{"formula": "Cs4CuAg3O4", "sg": "Fmm2", "xc": "r2SCAN+D3(BJ)", "remark": "doubtful", "hole eff. mass (directional harmonic avg.) [mₑ]": 3.385}
{"formula": "Pd2AuSn4", "sg": "R-3m", "xc": "r2SCAN+rVV10", "electronic DOS in a window of about ±0.2 eV centered on the Fermi energy [states/eV per atom]": 0.328}
{"formula": "B6PAs3Sb2", "sg": "No. 156", "case": "neutral O_i, 48-atom supercell", "xc": "r²SCAN", "maximum displacement of a host atom from its unrelaxed position [Å]": 0.436}
{"formula": "Ti6ZnTe2", "sg": "No. 189", "case": "neutral Zn_Ti (11-fold site), 27-atom cell, μ_i = μ_i(pure element)", "xc": "DFT-LDA", "remark": "doubtful: it includes the strain energy of another functional's geometry", "E_f [eV]": 1.24}
{"formula": "Sc2CoSiGe", "sg": "C2/m", "xc": "SevenNet-0 (machine-learned potential)", "B_0 [GPa]": 110}
{"formula": "MoIr3Al2", "sg": "No. 123", "case": "(110) face, 10.2 Å thin film", "xc": "r2SCAN+SOC", "work function φ [eV]": 4.87}
{"formula": "tetragonal perovskite SrHfO3", "case": "Pt_Hf, 25% Pt doping", "xc": "DD-PBE0", "calculated widest gap in the density of states around E_F [eV]": 4.371, "calculated highest occupied to lowest unoccupied eigenvalue gap [eV]": 4.371, "experiment": "undoped SrHfO3 (cubic perovskite, Pm-3m): band gap 6.1 eV"}
{"formula": "ScIn3S6", "sg": "No. 11", "case": "neutral V_In (site 2 of 3), 40-atom cell, μ_i = μ_i(pure element)", "xc": "HSE", "remark": "doubtful: it includes the strain energy of another functional's geometry", "E_f [eV]": 3.35}